r2SCAN predicts that Ag6 Si2 Sr1 in P4/mmm has a maximum ρλ over the transport axes of 17.0 ×10⁻¹⁶ Ω m².
r2SCAN+SOC gives SrCa4Cu2N4 in P4/ncc an energy separation of the spin-split valence bands of 0.00 meV, a valence-band spin-splitting constant of 0.00 eV Å, a spin splitting of the conduction band of 0.00 meV and a CB spin-splitting coefficient α of 0.00 eV Å.
r2SCAN+U gives Cu3 Ni1 O6 in Cmmm an ε2 at 3 eV excluding the intraband (Drude) term of 8.4 and an ε2 at 5 eV excluding the intraband (Drude) term of 2.6.
r2SCAN+rVV10 predicts that Ge1 In2 Na2 S6 in Cc has a heat of formation of -0.9 eV atom⁻¹.